1. Cl-terminated Ge(110), neutral S atom on Ge's site, 1.36 nm² cell: rev-vdW-DF2//r2SCAN+rVV10 (remark: r2SCAN+rVV10 missed its lab check; includes a rearrangement of the surface; includes the strain of a crowded layer) segregation energy from the sixth atomic layer to the second atomic layer (negative if favourable) -1.23 eV, segregation energy from the sixth atomic layer to the fourth atomic layer (negative if favourable) -0.19 eV
2. InAs (111)B (clean, 2x2 reconstruction), neutral Ga atom on In's site, 1.92 nm² cell: HSE06-D3(BJ)//r2SCAN+rVV10 (remark: r2SCAN+rVV10 missed its lab check) segregation energy from the sixth atomic layer to the second atomic layer (negative if favourable) -0.17 eV, segregation energy from the sixth atomic layer to the fourth atomic layer (negative if favourable) 0.09 eV
3. H-covered (000-1) surface of GaN, neutral Ca atom on Ga's site, H on three top atoms in four, 1.05 nm² cell: HSE06-D3(BJ)//r2SCAN+rVV10 (remark: r2SCAN+rVV10 missed its lab check; may include the trapping of the dopant's carrier; the polar slab has an unscreened field) segregation energy from the sixth atomic layer to the second atomic layer (negative if favourable) -1.24 eV